Computed values

Sr2CaAl (#123) was studied in MACE-MPA-0 (machine-learned potential) (remark: without LO-TO splitting), where its highest-frequency Γ mode without LO–TO splitting equals 172 cm^-1.